First-principles data

With r2SCAN ΔSCF on r2SCAN+rVV10 geometries, we obtain for an N atom (in C5H15N2Si; bonded to 2 C and Si; accepting an H bond from O) of the adsorbed product of the step O-H* + SiMe2(NMe2)2 → O-SiMe(NMe2)2* + CH4 on α-cristobalite SiO2(101) with 4.9 single silanols per nm² (coverage 0.61 per nm²) (remark: not checked against measurements; the product may have lower forms) a N 1s core-level shift with respect to N bound to 2 C and Si in gaseous bis(dimethylamino)dimethylsilane of 0.79 eV, a ΔBE_initial(N 1s) vs. N bonded to 2 C and Si in SiMe2(NMe2)2(g) of 1.48 eV and a final-state contribution to the N 1s binding-energy shift relative to N bonded to 2 C and Si in gas-phase SiMe2(NMe2)2 of -0.69 eV.
Calculations on an N atom (in H7HfIN3Si; bonded to H, Si and Hf) of the adsorbed product of the step Hf-N-H* + SiH2I2 → Hf-N-SiH2I* + HI (earlier: HfCl4 binds at N-H and loses Cl as HCl, then NH3 replaces the grafted group's Cl with NH2, releasing HCl (three times)) on β-Si3N4(0001) surface with 6.0 NH2 and 6.0 NH groups per nm² (coverage 0.67 per nm²) with r2SCAN ΔSCF on r2SCAN+rVV10 geometries (remark: not checked against measurements; the product may have lower forms) yield a N 1s XPS peak shift in binding energy, referenced to N with 3 bonded H neighbours in NH3 vapour of -4.65 eV, an initial-state contribution to the N 1s core-level shift relative to N bonded to 3 H in gas-phase NH3 of -1.52 eV and a final-state contribution to the N 1s core-level shift relative to N bonded to 3 H in gas-phase NH3 of -3.13 eV.
Calculations on an N atom (bonded to H and 2 C, and to Al of the surface; donating an H bond to N) of intact adsorbed HNMe2 on bare AlN (10-10) substrate (coverage 1.08 per nm²) with r2SCAN ΔSCF on r2SCAN+rVV10 geometries (remark: not checked against measurements) yield a core-level N 1s binding-energy shift (relative to N bonded to H and 2 C in gaseous HNMe2) of 0.43 eV, an initial-state part of the N 1s shift (relative to N bonded to H and 2 C in gaseous HNMe2) of 2.23 eV and a final-state (screening) part of the N 1s shift (relative to N bonded to H and 2 C in gaseous HNMe2) of -1.80 eV.
With PBEsol ΔSCF on r2SCAN+rVV10 geometries, we obtain for an N atom (bonded to H and 2 C, and to Al of the surface) of intact adsorbed HNMe2 on OH-terminated amorphous Al2O3 (7.2 OH nm⁻²) (coverage 0.90 per nm²) (remark: not checked against measurements; one small patch, and a learned potential made the glass; the surface is metastable, as it has a lower form) a core-level N 1s binding-energy shift (relative to N bonded to H and 2 C in gaseous HNMe2) of 0.96 eV.